Calculated properties

Mn diffusion along the Σ7 (21-30)[0001] symmetric tilt grain boundary in hcp Ru
functional: DFT-r2SCAN
remark: this method missed its lab check
sum of migration energy along [0001] and any defect formation energy: 2.55 eV
sum of migration energy along [4-510] and any defect formation energy: 3.58 eV

Mo diffusion in bulk fcc Rh
functional: DFT-PBEsol
remark: the same calculation in r2SCAN missed its lab check
total activation energy for diffusion: 4.23 eV

zirconium grain-boundary diffusion along the CSL Σ5 (210)[001] symmetric tilt boundary in face-centred cubic copper
functional: DFT-r2SCAN
remark: this method missed its lab check
sum of migration energy along [001] and any defect formation energy: 1.67 eV
sum of migration energy along [1-20] and any defect formation energy: 2.03 eV

B diffusion along the Σ5 twist grain boundary on the (001) plane of fcc Ir
functional: RPBE
remark: the same calculation in r2SCAN missed its lab check; may depend on the cell's width
sum of migration energy along [310] and any defect formation energy: 1.56 eV
activation energy difference relative to bulk diffusion, along the easiest direction: -0.70 eV
segregation-corrected activation energy difference, Qgb + E_seg − Q_bulk (easiest direction): -1.95 eV

Mg migration along the Σ9 (114)[1-10] symmetric tilt GB of bcc Mo
functional: DFT-r2SCAN
remark: this method missed its lab check; may depend on the cell's width
sum of migration energy along [1-10] and any defect formation energy: 3.03 eV
activation energy difference relative to bulk diffusion, along the easiest direction: -1.28 eV
segregation-corrected activation energy difference, Qgb + E_seg − Q_bulk (easiest direction): -2.38 eV